Computed values

Calculations on the (001) facet of monoclinic trifluoramine oxide (space group Cc, #9) with r²SCAN+rVV10 yield a surface energy of 0.09 J/m^2.
With DFT (r2SCAN), we obtain for the (110) facet of cubic lanthanum actinium aluminum oxide (LaAcAl2O6) (space group Fm-3m, #225) an E_vac − E_VBM of 6.21 eV.
With full matrix elements in PBEsol, on HSE06's bands, we obtain for ZnBe3Te4 (space group I-42m) (carriers: holes) a μ_p (full-matrix-element calculation) of 280 cm2/V·s.
Calculations on orthorhombic rubidium lutetium fluoride (RbLuF4) (space group Cmcm, #63) with DFT (r2SCAN) yield a calculated density of 4.65 g/cm3, an E_hull (compound itself excluded from the hull) of 51 meV atom⁻¹ and an E_coh of 5.34 eV per atom.
With the Bethe-Salpeter equation for an X-ray absorption spectrum (on r²SCAN's bands), we obtain for cubic nitrosonium hexafluoroarsenate (space group Pa-3, #205) (element: O) an O K-edge XANES first-peak cross section (BSE) of 10.43 Mb.
Calculations on tetragonal zirconium nitride (Zr6N5) (space group P4/mmm, #123) with DFT (r2SCAN) yield a formation enthalpy of -1.76 eV per atom.
With r²SCAN+rVV10, we obtain for cubic cobalt tin fluoride (CoSn3F3) (space group Im-3, #204) a calculated density of 6.70 g/cm3, an E_hull (compound itself excluded from the hull) of -3 meV atom⁻¹ and an E_coh of 4.12 eV per atom.
With r²SCAN+D4, we obtain for rhombohedral Hg5Bi2 intermetallic (space group R-3m, #166) an atomic volume of 26.7 Å3/atom.